DFT results

formula & space group & system & theory & remark & surface energy [J/m2] \\
\hline
Ni$_{4}$Co & I4/m & (110) surface plane, thickness t = 7.8 Å & SevenNet-0 (machine-learned potential) & - & 2.24 \\
Ca3Au2AgIn3 & P-62m & (10-10) surface, 20.5 Å film & HSE & doubtful: it includes the strain energy of another functional's geometry & 0.86 \\
MgZnO2 & I41/amd & (001) surface, 6.4 Å film & rigid-ion Morse (force field) & - & 1.06 \\
GaFeMn & I4mm & (110) surface plane, thickness t = 9.2 Å & GGA-PBEsol & doubtful: the cells may be in different spin or electronic states, so their differences needn't come from the stated change & 2.30 \\
ordered Mg$_{0.5}$Cd$_{0.25}$Hg$_{0.25}$Te & P3m1 & (11$\bar{2}$0) surface plane, thickness t = 6.9 Å & HISS & doubtful: it includes the strain energy of another functional's geometry & 0.28 \\
Al$_{3}$InBAs$_{5}$ & R3m & (11$\bar{2}$0) surface plane, thickness t = 7.9 Å & HSE & doubtful: it includes the strain energy of another functional's geometry & 0.51 \\
NbTa$_{2}$VC$_{4}$ & R3m & (11$\bar{2}$0) surface plane, thickness t = 6.2 Å & PET-MAD-S 1.6 (machine-learned potential) & - & 3.44 \\
CoRuHfSc & F$\bar{4}$3m & (110) surface plane, thickness t = 8.9 Å & optB86b-vdW & doubtful: it includes the strain energy of another functional's geometry & 2.30 \\
Al$_{4}$AgYGe$_{2}$ & R$\bar{3}$m & (10$\bar{1}$0) surface plane, thickness t = 3.6 Å & GGA-PBEsol & - & 1.24 \\
InAlPAs & Pmn21 & (100) surface, 8.2 Å film & r²SCAN+rVV10 & doubtful: it includes the strain energy of another functional's geometry & 0.89 \\
PtZr$_{2}$Ge$_{2}$ & C2/m & (100) surface plane, thickness t = 8.9 Å & vdW-DF-cx & doubtful: it includes the strain energy of another functional's geometry & 2.10 \\
L10 NiFe & - & (110) surface plane, thickness t = 7.0 Å & GGA-PBEsol & - & 2.76 \\
ZnHg$_{2}$STe$_{2}$ & I$\bar{4}$m2 & (100) surface plane, thickness t = 8.7 Å & HSE & doubtful: it includes the strain energy of another functional's geometry & 0.16 \\
Nb$_{2}$Ta$_{2}$Hf & R$\bar{3}$m & (11$\bar{2}$0) surface plane, thickness t = 11.7 Å & PET-MAD-S 1.6 (machine-learned potential) & - & 2.23 \\
ReLaK$_{2}$N$_{4}$ & I$\bar{4}$ & (100) surface plane, thickness t = 9.1 Å & GGA-PBEsol & - & 0.50 \\
InZr$_{2}$Mg & I4/mmm & (100) surface plane, thickness t = 8.7 Å & HSE & doubtful: it includes the strain energy of another functional's geometry & 1.47 \\
AlInSr$_{3}$Si$_{2}$ & Imm2 & (010) surface plane, thickness t = 11.9 Å & PET-OMAD-S (machine-learned potential) & - & 0.72 \\
orthorhombic YFeO3 & Pnma & (100) surface, 8.3 Å film & MACE-MPA-0 (machine-learned potential) & - & 1.14 \\
IrKF$_{6}$ & R$\bar{3}$m & (11$\bar{2}$0) surface plane, thickness t = 3.8 Å & GGA-PBEsol & - & 0.07 \\
Al$_{2}$Ca$_{4}$N & I4$_{1}$/amd & (110) surface plane, thickness t = 5.1 Å & r²SCAN & - & 0.96 \\
VAl5 & P6322 & (10-10) surface, 8.4 Å film & GGA-PBEsol & - & 1.85 \\
CdRb$_{2}$F$_{4}$ & I4/mmm & (001) surface plane, thickness t = 20.7 Å & sX-LDA & doubtful: it includes the strain energy of another functional's geometry & 0.26 \\
Al5S8 & F-43m & (001) surface, 4.9 Å film & SevenNet-0 (machine-learned potential) & - & 0.03 \\
Hf$_{2}$N$_{2}$O & P2$_{1}$/m & (010) surface plane, thickness t = 6.8 Å & r²SCAN+rVV10 & - & 1.96 \\
Au$_{2}$MgCa & R$\bar{3}$m & (11$\bar{2}$0) surface plane, thickness t = 11.6 Å & r²SCAN+SOC & doubtful: it includes the strain energy of another functional's geometry & 0.91 \\
Ca$_{2}$GeP$_{2}$ & Cmc2$_{1}$ & (100) surface plane, thickness t = 3.8 Å & r²SCAN+D3(BJ) & - & 0.80 \\
SrAl2H2 & P-3m1 & (11-20) surface, 6.8 Å film & GGA-PBEsol & - & 1.14 \\
SnPbMgS$_{3}$ & P3m1 & (11$\bar{2}$0) surface plane, thickness t = 5.9 Å & PET-OMat-S (machine-learned potential) & - & 0.46 \\
ordered MgS$_{0.8}$Se$_{0.2}$ & I4/mmm & (100) surface plane, thickness t = 7.4 Å & GGA-PBEsol & - & 0.90 \\
Al$_{3}$CrLa$_{3}$Ge$_{2}$ & P$\bar{6}$2m & (10$\bar{1}$0) surface plane, thickness t = 18.6 Å & rMS-RPBEl & doubtful: it includes the strain energy of another functional's geometry & 1.01 \\
Sc2GeS & R-3m & (10-10) surface, 4.3 Å film & r²SCAN & - & 1.19 \\
ordered InP$_{0.25}$As$_{0.75}$ & Pmn2$_{1}$ & (100) surface plane, thickness t = 6.4 Å & GGA-PBEsol & - & 0.64 \\